Simulation summary

According to PET-OMat-S (machine-learned potential), SnSi2 (I41/amd) has a shear modulus (Hill average) of 39.35 GPa, a Young's modulus (Hill average) of 97.69 GPa, an elastic constant C11 of 119.5 GPa, an elastic constant C12 of 26.33 GPa, an elastic constant C13 of 43.57 GPa and an elastic constant C33 of 100.3 GPa.

According to PET-MAD-S 1.6 (machine-learned potential), hexagonal BaAgAs (P63/mmc, hexagonal) has a shear modulus (Hill average) of 32.80 GPa, a Young's modulus (Hill average) of 80.85 GPa, an elastic constant C11 of 108.3 GPa, an elastic constant C12 of 32.85 GPa, an elastic constant C13 of 25.62 GPa and an elastic constant C33 of 76.20 GPa.